DFT results

We ran PET-OMat-S (machine-learned potential) on rhombohedral NbNi4 (space group R-3m) and found that its shear modulus (Hill average) is 51.69 GPa, its Young's modulus (Hill average) is 141.3 GPa, its elastic constant C11 is 244.4 GPa, its elastic constant C12 is 155.7 GPa, its elastic constant C13 is 113.8 GPa and its elastic constant C33 is 335.1 GPa. When HgPbMn2Te4 (space group C2/m) is calculated with PET-OMat-S (machine-learned potential), the shear modulus (Hill average) is 15.65 GPa, the Young's modulus (Hill average) is 41.44 GPa, the Poisson's ratio (Hill average) is 0.324, the longitudinal speed of sound in a polycrystal is 2.813 km/s, the transverse speed of sound in a polycrystal is 1.434 km/s and the elastic Debye temperature is 157.5 K. We ran SevenNet-0 (machine-learned potential) on MgTi2C (space group R-3m) and found that its shear modulus (Hill average) is 36.83 GPa, its Young's modulus (Hill average) is 96.19 GPa, its elastic constant C11 is 179.3 GPa, its elastic constant C12 is 60.89 GPa, its elastic constant C13 is 47.82 GPa and its elastic constant C33 is 103.1 GPa. We ran PET-OMat-S (machine-learned potential) on orthorhombic NbRu6Si5 (space group Cmmm) and found that its shear modulus (Hill average) is 81.42 GPa, its Young's modulus (Hill average) is 219.4 GPa, its Poisson's ratio (Hill average) is 0.347, its longitudinal speed of sound in a polycrystal is 6.309 km/s, its transverse speed of sound in a polycrystal is 3.052 km/s and its elastic Debye temperature is 431.1 K. When monoclinic K2CdCl4 (space group C2/m) is calculated with PBEsol, the shear modulus (Hill average) is 9.21 GPa, the Young's modulus (Hill average) is 23.47 GPa, the Poisson's ratio (Hill average) is 0.274, the longitudinal speed of sound in a polycrystal is 3.161 km/s and the transverse speed of sound in a polycrystal is 1.765 km/s. When orthorhombic ScZrP2 (space group Imma) is calculated with MACE-MPA-0 (machine-learned potential), the shear modulus (Hill average) is 83.16 GPa, the Young's modulus (Hill average) is 199.8 GPa, the highest zone-centre vibration of the computed cell is 366.7 cm⁻¹, the energy relative to the R-3m order is 0.718 meV/atom, the Poisson's ratio (Hill average) is 0.201 and the longitudinal speed of sound in a polycrystal is 7.041 km/s. When tetragonal Nb2Ir2GaBi (space group I-42d) (at the lattice parameters of Nb2Co2GaBi) is calculated with MACE-MPA-0 (machine-learned potential), the shear modulus (Hill average) is 50.85 GPa, the Young's modulus (Hill average) is 145.4 GPa, the elastic constant C11 is 413.9 GPa, the elastic constant C12 is 308.7 GPa, the elastic constant C13 is 313.9 GPa and the elastic constant C33 is 425.3 GPa. When rhombohedral Mg3Al2O6 (space group R3m) is calculated with r2SCAN, the shear modulus (Hill average) is 59.79 GPa, the Young's modulus (Hill average) is 160.3 GPa, the elastic constant C11 is 254.2 GPa, the elastic constant C12 is 155.9 GPa and the elastic constant C13 is 98.91 GPa. We ran MACE-MPA-0 (machine-learned potential) on tetragonal MgPd2Ag (space group P4/mmm) and found that its shear modulus (Hill average) is 41.64 GPa, its Young's modulus (Hill average) is 110.6 GPa, its elastic constant C11 is 154.0 GPa, its elastic constant C12 is 70.37 GPa, its elastic constant C13 is 98.57 GPa and its elastic constant C33 is 125.0 GPa. We ran PET-OMat-S (machine-learned potential) on Cd3HgS2Se2 (space group R3m) and found that its shear modulus (Hill average) is 15.77 GPa, its Young's modulus (Hill average) is 42.58 GPa, its elastic constant C11 is 73.48 GPa, its elastic constant C12 is 36.29 GPa, its elastic constant C13 is 32.10 GPa and its elastic constant C33 is 79.12 GPa. We ran rVV10 on triclinic C28H14Br2N4 (space group P-1) and found that its shear modulus (Hill average) is 5.62 GPa, its Young's modulus (Hill average) is 14.99 GPa and its Poisson's ratio (Hill average) is 0.334. We ran PET-OMat-S (machine-learned potential) on monoclinic CuAgMgSiSe2Te2 (space group C2) and found that its shear modulus (Hill average) is 18.00 GPa, its Young's modulus (Hill average) is 47.92 GPa, its Poisson's ratio (Hill average) is 0.331, its longitudinal speed of sound in a polycrystal is 3.812 km/s, its transverse speed of sound in a polycrystal is 1.915 km/s and its elastic Debye temperature is 213.3 K. When monoclinic NiPdTi2 (space group Pm) is calculated with MACE-MPA-0 (machine-learned potential) (remark: doubtful), the shear modulus (Hill average) is 26.89 GPa, the Young's modulus (Hill average) is 75.76 GPa, the Poisson's ratio (Hill average) is 0.409, the longitudinal speed of sound in a polycrystal is 4.843 km/s, the transverse speed of sound in a polycrystal is 1.904 km/s and the elastic Debye temperature is 262.9 K. When orthorhombic Cs3RbOI2 (space group Immm) is calculated with PBEsol, the shear modulus (Hill average) is 4.52 GPa, the Young's modulus (Hill average) is 12.00 GPa, the Poisson's ratio (Hill average) is 0.326, the longitudinal speed of sound in a polycrystal is 2.070 km/s and the transverse speed of sound in a polycrystal is 1.052 km/s. When rhombohedral InCdSb (space group R3m) is calculated with PET-OMAD-S (machine-learned potential), the shear modulus (Hill average) is 8.07 GPa, the Young's modulus (Hill average) is 22.77 GPa, the elastic constant C11 is 52.51 GPa, the elastic constant C12 is 43.10 GPa, the elastic constant C13 is 35.11 GPa and the elastic constant C33 is 52.14 GPa. We ran PET-MAD-S 1.6 (machine-learned potential) on trigonal Hg3Zn5S7Se (space group P3m1) and found that its shear modulus (Hill average) is 23.13 GPa, its Young's modulus (Hill average) is 61.99 GPa, its elastic constant C11 is 92.25 GPa, its elastic constant C12 is 48.81 GPa, its elastic constant C13 is 44.02 GPa and its elastic constant C33 is 126.0 GPa.